Calculated properties

We ran rev-vdW-DF2 on the loss of one Cl atom from adsorbed RhCl(CO)2 to the Rh(211) surface, leaving Rh(CO)2* and Cl*, at a NH precoverage of 7.5 per nm² (1.07 nm² cell) (remark: this method missed its lab check on clean surfaces' barriers; the layer rearranges into a higher form than its reference, and a lower one may exist) and found that its transition-state energy relative to the gas-phase reactant is -3.10 eV. When the conversion of adsorbed CH3CH2OH to adsorbed CH3CH2O plus adsorbed hydrogen on Ru(0001) covered beforehand by 1.3 hfac per nm² (1.59 nm² cell, hfac: hexafluoroacetylacetonate) is calculated with rev-vdW-DF2 (remark: this method missed its lab check on clean surfaces' barriers; the barrier may be too high, as the path starts above the reactants' lowest state; any barrier to entering the layer is left out), the transition-state energy relative to the gas-phase reactant is -0.14 eV. We ran RPBE//rev-vdW-DF2 on MoOCl4(ads) → MoCl4(ads) + O(ads) on Mo(321) at a Cl precoverage of 7.2 nm⁻² (1.11 nm² cell) (remark: the layer rearranges into a higher form than its reference, and a lower one may exist; any barrier to entering the layer is left out; further bonds break past the saddle) and found that its transition-state energy relative to the gas-phase reactant is 0.89 eV.